Calculated properties

MnPd2Li in Fm-3m, (110) surface, 8.5 Å film / GGA-PBEsol / spin polarization near EF: -19.03 % / largest atomic spin magnetic moment: 3.982 μ_B
In, (001)-oriented film, thickness ~12 Å, Fe replacing the outermost In atoms / GGA-PBE / spin polarization near EF: -51.63 % / largest atomic spin magnetic moment: 2.360 μ_B
NbCo2Ni in P4/mmm, No. 123 / LDA (remark: doubtful: the average over energy may be far from the value at the Fermi level itself, and can even change the other way) / spin polarization near EF: -23.79 %
VSn3S8 in P-3m1, No. 164, 2D form, layer number N = 1 / PBE+D3(BJ) / spin polarization near EF: 97.52 % / largest atomic spin magnetic moment: 0.901 μ_B